First-principles data

amorphous InGaZnO_x (In/Ga/Zn molar ratio 3/1/1), In atom (bonded to 5 O; to 6 O without the defect; 3.95 Å from the defect) at interstitial H (charge -1; as a hydroxyl; nearest metals In at 2.7 Å, In at 2.8 Å, In at 2.9 Å, In at 3.0 Å and Zn at 3.1 Å) by DFT-r2SCAN (remark: not checked against measurements; a learned potential made the glass; metals trap two of the electrons, and in HSE06 such forms are almost never as stable as charge +1; includes a lasting rearrangement of the glass; without the cell's charged background, about 0.2 eV higher per unit of positive charge; with the core hole its sign may differ) => initial-state In 1s binding-energy shift (relative to its element's mean in the defect-free film) 0.00 eV, initial-state In 1s binding-energy shift (relative to the same atom without the defect) 0.16 eV
reaction MoI4* + SiCl3* → MoI3* + SiCl3I* on the Si-terminated Mo3Si(110) surface by optB88-vdW//rev-vdW-DF2 (remark: the same calculation in rev-vdW-DF2 missed its lab check) => activation barrier from the separately adsorbed reactants 0.69 eV
orthorhombic NiSi (Pnma, #62), Si-site Sb by DFT-PBEsol (remark: not checked against measurements) => change in formation energy at a hydrostatic volume change of -1.5% 174 meV, change in formation energy at a hydrostatic volume change of +1.5% -168 meV, change in formation energy at -2% biaxial strain in the (001) plane 295 meV, change in formation energy at +2% biaxial strain in the (001) plane -269 meV, change in formation energy at -1% strain under uniaxial stress along [100] 39 meV, change in formation energy at +1% strain under uniaxial stress along [100] -40 meV
H-terminated Si(001)-(2×1) apart from the reaction site, with one subsurface C atom directly below the reaction site, reaction Ge2H6(g) → GeH3* + GeH3* (dissociative adsorption) at the two atoms of one dimer (bare Si and bare Si), lateral cell area of 2.36 nm² by rev-vdW-DF2//r²SCAN+rVV10 (remark: not checked against measurements) => adsorption energy before reaction (negative if bound) -0.54 eV, reaction energy (from the separated reactants to the product) -2.48 eV
HF-mediated Si–N bond cleavage in the Si(NH2)3-NH2 cluster model of SiN_x in water, plus 3 explicit H2O, etchant conc. 1 M, proceeding associatively by DLPNO-CCSD(T)/CBS//B3LYP-D4 plus ωB97M-V/SMD solvation (remark: this method missed its lab check) => Gibbs energy of the reactant complex relative to the separated reactants (25 °C) 3.2 kJ/mol, Gibbs energy of the first transition state relative to the separated reactants (Si-F forms, 25 °C) 11.4 kJ/mol, Gibbs energy of the intermediate relative to the separated reactants (adduct, 25 °C) -50.2 kJ/mol, Gibbs energy of the second transition state relative to the separated reactants (Si-N breaks, 25 °C) -32.8 kJ/mol, Gibbs energy of the product complex relative to the separated reactants (25 °C) -97.7 kJ/mol
HfZrO4 (Pc), B migration by the interstitial mechanism, an ordered alloy, path: the lowest for long-range travel along one line, charge -1 by DFT-PBEsol (remark: a rival form or path lies close; not checked against measurements) => lowest principal value of the saddle's elastic dipole less the ground state's orientation average (positive if it expands the crystal) -2.8 eV, middle principal value of the saddle's elastic dipole less the ground state's orientation average (positive if it expands the crystal) -0.8 eV, highest principal value of the saddle's elastic dipole less the ground state's orientation average (positive if it expands the crystal) 13.3 eV
TiO2 (rutile), (110) film clamped to the lattice of RuO2, space group Cmm2, the ideal rutile cell's axes a ≤ b, single domain at 0 K and fixed strain by DFT (LDA) (remark: the same calculation in r2SCAN+rVV10 missed its lab check; the cell is polar, so this may be a frozen ferroelectric's response; undoped rutile TiO2 comes out much too soft) => mean static permittivity 119, static permittivity normal to the film 159, static permittivity along a 126, static permittivity along b 126, static permittivity along c 104
gas-phase dissociative ionization e⁻ + BBr3(thf) → BBr3 + THF⁺ + 2 e⁻, thf: tetrahydrofuran by ωB97M-V//ωB97X-D3(BJ) (remark: not checked against measurements) => thermochemical threshold energy at 0 K 10.10 eV
zinc-blende SiGe, Br interstitial migration, an ordered alloy, path: the lowest for long-range travel, charge +1 by DFT-HSE06 (remark: a rival form or path lies close; an unconfirmed saddle; not checked against measurements) => migration volume (positive if pressure raises the barrier) 3.7 Å³, slope of the migration barrier with tensile biaxial strain in the (001) plane (minimum over orientations) -65 meV/%, slope of the migration barrier with tensile biaxial strain in the (001) plane (maximum over orientations) 53 meV/%, slope of the migration barrier with tensile strain under uniaxial stress along [110] (minimum over orientations) -62 meV/%, slope of the migration barrier with tensile strain under uniaxial stress along [110] (maximum over orientations) 61 meV/%
aqueous TiF3-OTi(OH)3, before any attack on the bond shown by the dash by B3LYP-D4/C-PCM => Ti-O distance (bond to the leaving group) 1.740 Å
trigonal NbLiO3, interstitial N atom by DFT-r2SCAN (remark: the spin is unsure; a lower state may be missing) => unpaired electrons (charge +5) 0.0, unpaired electrons (charge +3) 0.0, unpaired electrons (charge +2) 1, unpaired electrons (charge 0) 1, unpaired electrons (charge -1) 0.0, unpaired electrons (charge -3) 0.0
hcp Ru(10-10) with a flat, clean surface, slab cut with the second layer 0.78 Å beneath the top one, 92 Å² in-plane cell by DFT-r2SCAN => relaxation of the top interlayer spacing (negative if it contracts) -12.2 %
the gas-phase reaction ZrCl3(OEt) → ZrCl3 + OEt by a collision-limit estimate on ωB97M(2)//PBE0-D3(BJ) (remark: not checked against measurements) => log10 of an upper bound on the high-pressure rate constant in s⁻¹ (200 °C) -35.1, log10 of an upper bound on the high-pressure rate constant in s⁻¹ (300 °C) -25.6, log10 of an upper bound on the high-pressure rate constant in s⁻¹ (400 °C) -18.9
one Mo atom on free-standing graphene with a single C vacancy, at 6% biaxial tension, where it lands by r²SCAN+rVV10 (remark: this method missed its lab check) => distance from the sheet's mid-plane 1.03 Å
the gas-phase reaction ZrCpI3 → ZrCpI2 + I by a collision-limit estimate on PBE0-D3(BJ) (remark: not checked against measurements) => log10 of an upper bound on the high-pressure rate constant in s⁻¹ (200 °C) -17.6, log10 of an upper bound on the high-pressure rate constant in s⁻¹ (300 °C) -11.7, log10 of an upper bound on the high-pressure rate constant in s⁻¹ (400 °C) -7.5
sulfur substituting for copper at the (211) twin boundary in θ-CuAl2, A = 0.74 nm² per solute by DFT-r2SCAN (remark: not checked against measurements) => Rice-Wang change in the work of separation per solute atom (negative if embrittling) (solute at its most stable site on either fracture surface) -2.62 eV, change in the work of separation per area (solute at its most stable site on either fracture surface) -0.57 J/m², free-surface segregation energy from a substitutional site in bulk CuAl2 (negative if bound) (solute at its most stable site on either fracture surface) -3.12 eV